First-principles data

Task: estimate the r2SCAN meta-GGA result for lanthanum copper silicide (LaCu₃Si₂) (C2/m).
Answer: mass per unit volume 6.53 g/cm3, formation energy with respect to competing phases 53 meV per atom, atomization energy per atom 4.62 eV atom⁻¹ and DOS(E_F) 0.31 per eV per atom

Task: estimate the r2SCAN, from the Fermi surface result for nickel silicide (Ni₈Si) (I4/mmm).
Answer: mean free-carrier plasma frequency ω_pl 5.37 eV

Q: What does r2SCAN+rVV10 give for the (102) surface of CdBeTe2 (I-42d)?
A: The ionization energy is 5.55 eV.

Task: estimate the r2SCAN meta-GGA result for Zr31MoN32 (Pm-3m).
Answer: mean atomic volume 12.0 A^3/atom